First-principles data

| formula | space group | case | theory | remark | result |
|---|---|---|---|---|---|
| rhombohedral Bi₂Te₃ | R-3m | carbon interstitial | r2SCAN+rVV10 | the spin is unsure; a lower state may be missing | number of unpaired electrons (q = +4) 0.0; number of unpaired electrons (q = +3) 1; number of unpaired electrons (q = +2) 0.0; number of unpaired electrons (q = -2) 0.0; C site-projected magnetic moment inside the PAW augmentation sphere, defect charge +3 0.34 μ_B |
| monoclinic HfO₂ | - | nitrogen substitutional on oxygen, on the O site with 4 Hf neighbours at a mean 2.20 Å, net spin 1 μB at charge 0 and 0 μB at charge -1, in a metastable form at charge 0 | HISS | one charge is never the lowest (negative U); the host also self-traps holes; such values missed their lab check | FWHM at 0 K of the luminescence from hole capture by a centre of charge -1 0.52 eV |
| InP(110) + 5.4 Cl/nm² (adsorbed on the bare surface) | - | reaction HCl(g) → Cl(surface) + 1/2 H2(g), 1.47 nm² cell | r2SCAN+rVV10 | this method missed its lab check on metals; a rebuilt layer, which a real surface needn't reach | mean differential reaction energy over the range from zero to this coverage -1.02 eV |
| B4 ZnO | - | complex of a nitrogen substitutional on oxygen and a missing zinc atom, charge -2, spin 1/2, about Cs symmetry, nucleus: Zn with 1 N at 1.91 Å and 3 O at 1.96 to 2.03 Å, 1.91 Å from the atom with the most spin | HSE | the isotropic part lacks core polarization | a_iso(⁶⁷Zn) -31.1 MHz; ⁶⁷Zn anisotropic hyperfine constant b (A∥ = a + 2b) 2.75 MHz |
| amorphous InGaZnO4 | - | Ga atom (bonded to 4 O; 3.47 Å from the defect) at interstitial H (charge -1; as H on metal; nearest metals Zn at 1.6 Å, In at 2.1 Å, Zn at 2.8 Å, In at 3.0 Å and Ga at 3.3 Å) | HSE06 on r2SCAN geometries | such values missed their lab check; a learned potential made the glass; usually not the lowest form at this charge | C_Q (e²qQ/h) of ⁷¹Ga -9.9 MHz |
| nitrided GeO₂ on (001) germanium | - | Ge atom (bonded to 2 N at 1.87 to 1.88 Å and 2 Ge at 2.46 to 2.57 Å; 0.8 Å into the Ge from the interface) in a stack | r2SCAN ΔSCF on HSE06 geometries | atoms' shifts narrowly missed their lab check; one small model of the interface | germanium 2p binding energy minus its average over the interior of the Ge layer 0.71 eV |
| pristine anatase TiO₂(101) | - | ordered monolayer of the phosphonic acid C18H39O3P (R-PO(OH)2 → RPO3H* + H*, R = octadecyl, H* on a surface anion), 2.58 molecules per nm², 1 per cell | rev-vdW-DF2 | this kind of calculation missed its lab check | molecular layer thickness, taken as the vertical distance from the uncoated surface's top atom to the layer's top atom, H not counted 12.7 Å |
| rutile-type TiO₂ with 2 substitutional Mg on the Ti sublattice and 2 vacancies on the O sublattice per 8-formula-unit cell | - | lowest arrangement found, stress-free, space group P1, the ideal rutile cell's axes a ≤ b | PBEsol on r2SCAN+rVV10 geometries | not checked against measurements; the rutile cell is probably only metastable | mean Born effective charge Z*aa of Ti 4.98 e; site-averaged b-axis Born effective charge of titanium 5.18 e; average Born effective charge of Ti along the c axis 5.17 e; mean Born effective charge Z*aa of Mg 2.03 e; site-averaged b-axis Born effective charge of magnesium 2.08 e; average Born effective charge of Mg along the c axis 2.59 e |